Compound & Case & Theory & Remark & ΔE$_{B}$(O 1s, initial state) with respect to the pristine-film O average [eV] & Initial-state ΔBE(O 1s) vs. the same atom without the defect [eV] \\
\hline
amorphous InGaZnO4 & O atom (bonded to 2 Ga and 1 Zn; 3.67 Å from the defect) at interstitial H (charge -1; as a hydroxyl; nearest metals Ga at 2.2 Å, Zn at 2.3 Å, Ga at 2.7 Å, Ga at 2.7 Å and In at 3.0 Å) & r2SCAN & not checked against measurements; a learned potential made the glass; metals trap two of the electrons, and in HSE06 such forms are almost never as stable as charge +1; without the cell's charged background, about 0.2 eV higher per unit of positive charge; with the core hole its sign may differ & -0.39 & 0.15 \\